YCu3Ga2 (Cmmm) by r²SCAN => unit-cell edge length a 5.190 Å, unit-cell edge length b 8.727 Å, unit-cell edge length c 4.094 Å